Simulation summary

r2SCAN predicts that FePt3 (space group P4/mmm) has a density of states within about 0.4 eV of the Fermi level of 0.703 states/eV per atom and a largest spin moment on one atom of 3.626 μB. Experiment gives FePt3 (phase not stated) an ordered moment of 3.3 μB (for Fe).